formula; space group; case; theory; result
hexagonal AgAlCu₂; P6̄m2; at the lattice parameters of AgCu₂Sn; DFT (r2SCAN); "mean distance to the nearest neighbour 2.508 Å; mean distance from the Al site to its 6 nearest neighbours 2.651 Å"
tetragonal B₃N₂P; I4̄m2; under biaxial strain of +2% in the (100) plane, other dimensions fixed; DFT-PBEsol; "mean distance to the nearest neighbour 1.685 Å; shortest distance from N to its first shell of neighbours 1.638 Å; longest distance from N to its first shell of neighbours 1.666 Å"
rhombohedral In₂Li₃; R3̄m; shear strain of +1.5% between the [11̄00] and [0001] directions; DFT-PBEsol; "mean distance to the nearest neighbour 2.815 Å; shortest distance from Li to its first shell of neighbours 2.771 Å; longest distance from Li to its first shell of neighbours 3.281 Å"
SrSe; Fm-3m; on the lattice of BaSe; DFT-PBEsol; "mean distance to the nearest neighbour 3.279 Å; mean distance from the Sr site to its 6 nearest neighbours 3.279 Å"
Y2B; R-3m; on the lattice of Y2C; DFT (r2SCAN); "mean distance to the nearest neighbour 2.570 Å; mean distance from the B site to its 6 nearest neighbours 2.570 Å"
diamond cubic Sn; -; under biaxial strain of +1.6% in the (110) plane, other dimensions fixed; DFT (r2SCAN); "mean distance to the nearest neighbour 2.869 Å; shortest distance from Sn to its first shell of neighbours 2.869 Å; longest distance from Sn to its first shell of neighbours 2.880 Å"
Tl2CdCl4; I4/mmm; on the lattice of Cs2CdCl4; DFT (r2SCAN); "mean distance to the nearest neighbour 2.871 Å; mean distance from the Tl site to its 9 nearest neighbours 3.621 Å"
trigonal Ag₂AuCd; P3̄m1; at the lattice parameters of AuAg₂In; DFT-PBEsol; "mean distance to the nearest neighbour 2.879 Å; mean distance from the Cd site to its 12 nearest neighbours 2.969 Å"
cubic Ga₃Pt; Pm3̄n; at the lattice parameters of Ti₃Pt; DFT-PBEsol; "mean distance to the nearest neighbour 2.563 Å; mean distance from the Ga site to its 14 nearest neighbours 2.893 Å"
cubic Rb₂Te; Fm3̄m; at the lattice parameters of Rb₂Se; DFT-PBEsol; "mean distance to the nearest neighbour 3.445 Å; mean distance from the Te site to its 8 nearest neighbours 3.445 Å"
L12 MgAg3; Pm-3m; -2.4% biaxial strain in the (001) plane; DFT-PBEsol; "mean distance to the nearest neighbour 2.815 Å; shortest distance from Ag to its first shell of neighbours 2.815 Å"
TiCu; P4/mmm; on the lattice of TiAl; DFT-PBEsol; "mean distance to the nearest neighbour 2.794 Å; mean distance from the Cu site to its 12 nearest neighbours 2.815 Å"